Computed values

Task: estimate the r²SCAN+U result for Br6 Ce1 In2 Rb1 (R3).
Answer: shortest Ce–Br bond length 2.91 Å, shortest In–Br bond length 3.22 Å and shortest Rb–Br bond length 3.37 Å

Q: What does r2SCAN give for Sr2Ag3ZnGe4 (P-4m2)?
A: The per-atom electron population of the occupied Ag(4d) states is 9.8, the EF-referenced center of mass of the occupied Ag 4d partial DOS is -5.30 eV, the per-atom electron population of the occupied Zn(3d) states is 10, the EF-referenced center of mass of the occupied Zn 3d partial DOS is -7.36 eV, the per-atom electron population of the occupied Ge(4s) states is 1.7 and the EF-referenced center of mass of the occupied Ge 4s partial DOS is -8.33 eV.

Q: What does r2SCAN give for SrPdCuSbAs (P4/nmm)?
A: The hyperbolic spectral bandwidth Δ(ħω) is 0.00 eV and the average imaginary part of the interband relative permittivity (800–2500 nm) is 32.

Q: What does r²SCAN+U give for K2NaVF6 (R-3m)?
A: The mean V spin moment together with the spin it induces in its surroundings is 2 μ_B.

Task: estimate the r²SCAN+rVV10 result for CdIn2GeAs4 (I-42m).
Answer: magnitude of the As quadrupole coupling constant 93.7 MHz and highest As NQR frequency 49.2 MHz

Q: What does r²SCAN+U give for F6 Ni1 Ti1 (Fm-3m)?
A: The E_form is -3.1 eV/atom.

Q: What does r2SCAN give for Au2 Mg1 Sn1 (Cmcm)?
A: The imaginary part of the interband dielectric function at 0.5 eV is 108, the imaginary part of the interband dielectric function at 0.75 eV is 93, the imaginary part of the interband dielectric function at 1 eV is 77, the imaginary part of the interband dielectric function at 1.25 eV is 46, the imaginary part of the interband dielectric function at 1.5 eV is 33 and the imaginary part of the interband dielectric function at 2 eV is 17.

Task: estimate the r²SCAN+rVV10 result for Ca2 Ge1 Se4 Sn1 (P2/m).
Answer: conduction-band effective mass 0.28 m_e

Task: estimate the r²SCAN shifted to the HSE06 gap result for NaBa4B10O18ClF2 (P21/c).
Answer: lowest photon energy with direct absorption coefficient α_dir ≥ 1 μm⁻¹ 7.01 eV, theoretical absorption onset relative to the band gap 0.32 eV, lowest photon energy with direct absorption coefficient α_dir ≥ 10 μm⁻¹ 8.21 eV, coefficient of direct absorption for 589 nm light 0.00 per μm and ideal solar cell efficiency for a 0.5 μm thick absorber with direct absorption only 0.0 %

Task: estimate the r2SCAN result for Cs3Ag2ScF9 (P-3m1).
Answer: mean Bader effective charge QB of Cs 0.92 e, mean Bader effective charge QB of Ag 1.02 e, mean Bader effective charge QB of Sc 2.22 e and mean Bader effective charge QB of F -0.78 e

Task: estimate the r2SCAN result for Ca1 Sr1 (P4/nmm).
Answer: site-resolved magnetic moment (Sr) 0.07 μ_B and site-resolved magnetic moment (Ca) 0.06 μ_B

Task: estimate the r2SCAN result for N8 Sc3 Ti1 Zr3 (R-3m).
Answer: CIE L* 58, CIELAB a* -2, b* value -13 and C* (CIELAB color) 13